Computed values

The band of the antisymmetric N-H stretch of weakly hydrogen-bonded NH2 bonded to Si (one mode per cell) at the reacting site after the step N-H* + N-HfCl3* → (N)2HfCl2* + HCl (earlier: HfCl4 binds at N-H and loses Cl as HCl) on β-Si3N4(0001) with 6.0 NH2 and 6.0 NH per nm² (1.5 nm² cell) was studied in rev-vdW-DF2 (remark: the product may have lower forms), where its mean bond distance of the stretching bonds equals 1.017 Å. Within r²SCAN+rVV10, the band of the symmetric Rh-C stretch of CH3 bonded to three Rh (one mode per cell) at the reacting site after the step InMe3 → InMe2* + Me* on bare rhodium (111) substrate (computational cell 1.0 nm² in area) (remark: the product may have lower forms) is found to have a mean bond distance of the stretching bonds of 2.248 Å and an interatomic force constant along the bond axis, from the Cartesian Hessian of 2.2 eV/Å². Within DFT-PBEsol, the band of the antisymmetric Ag-N stretch of N bonded to two Ag and two C (mixed with the torsion of CH3 bonded to N; skeletal bend at N bonded to two Ag and two C; one mode per cell) at the reacting site after the step SiMe3(NMe2) → SiMe3* + NMe2* on bare silver (111) substrate (computational cell 1.2 nm² in area) (remark: the product may have lower forms) is found to have a mean bond distance of the stretching bonds of 2.258 Å. Within DFT-PBEsol, the band of the O-H stretch of hydrogen-bonded OH bonded to Si (one mode per cell) at the reacting site after the step O-SiMe3* + WF6 → O-WF5* + SiMe3F (earlier: SiMe3(NMe2) binds at O-H and loses NMe2 as HNMe2) on (101)-oriented alpha-cristobalite SiO2 with 4.9 Q3 Si-OH surface sites per nm² (computational cell 1.6 nm² in area) (remark: the product may have lower forms) is found to have a mean bond distance of the stretching bonds of 0.978 Å.